Computed values

Hf2Ti2N4BrCl3 (Pm) by optB88-vdW → formation energy referenced to the P21/m phases of HfTiN2Cl2 and HfTiN2Br2 7.450 meV atom⁻¹